Calculated properties

cubic SnTe (space group Pm-3m, #221); the RPA on formation and cohesion (on PBEsol's orbitals); RPA atomization energy per atom: 2.69 eV per atom; vs experiment: SnTe (Fm-3m): cohesive energy 568 kJ/mol (heats of formation)
monoclinic SSeZr (space group P2_1/m, #11); the RPA on formation and cohesion (on PBEsol's orbitals); RPA atomization energy per atom: 5.25 eV per atom
MoN (space group P63/mmc); the RPA on formation and cohesion (on PBEsol's orbitals); RPA atomization energy per atom: 6.00 eV per atom; RPA energy of formation ΔEf: -0.38 eV per atom; vs experiment: MoN (phase not stated): formation enthalpy -17 kcal/mol
tetragonal AsCuMg (space group P4/nmm, #129); the RPA on formation and cohesion (on PBEsol's orbitals); RPA atomization energy per atom: 2.92 eV per atom
cubic Cu2ZnZr (space group Fm-3m, #225); the RPA on formation and cohesion (on PBEsol's orbitals); RPA atomization energy per atom: 3.63 eV per atom
tetragonal B3Li (space group P4/mbm, #127); the RPA on formation and cohesion (on PBEsol's orbitals); RPA atomization energy per atom: 4.74 eV per atom; RPA energy of formation ΔEf: -0.25 eV per atom
TiRuP (space group P-62m); the RPA on formation and cohesion (on PBEsol's orbitals); RPA atomization energy per atom: 5.77 eV per atom
cubic MgNa2Sn (space group F-43m, #216); the RPA on formation and cohesion (on PBEsol's orbitals); RPA atomization energy per atom: 1.87 eV per atom
NaLi5B2N4 (space group Cmcm); the RPA on formation and cohesion (on PBEsol's orbitals); RPA atomization energy per atom: 4.06 eV per atom; RPA energy of formation ΔEf: -0.84 eV per atom
orthorhombic InS (space group Pnnm, #58); the RPA on formation and cohesion (on PBEsol's orbitals); RPA atomization energy per atom: 3.16 eV per atom
hexagonal AsPdY (space group P6_3mc, #186); the RPA on formation and cohesion (on PBEsol's orbitals); RPA atomization energy per atom: 4.74 eV per atom
hexagonal NSr2Tl (space group P6_3/mmc, #194); the RPA on formation and cohesion (on PBEsol's orbitals); RPA atomization energy per atom: 2.97 eV per atom; RPA energy of formation ΔEf: -0.49 eV per atom
β-As2BaZn2; the RPA on formation and cohesion (on PBEsol's orbitals); RPA atomization energy per atom: 2.69 eV per atom
monoclinic N5Ti4 (space group C2/m, #12); the RPA on formation and cohesion (on PBEsol's orbitals); RPA atomization energy per atom: 6.12 eV per atom
orthorhombic Pd2Zn (space group Pnma, #62); the RPA on formation and cohesion (on PBEsol's orbitals); RPA atomization energy per atom: 3.22 eV per atom; RPA energy of formation ΔEf: -0.51 eV per atom
tetragonal Ba3O5Ti (space group I4/mcm, #140); the RPA on formation and cohesion (on PBEsol's orbitals); RPA atomization energy per atom: 5.53 eV per atom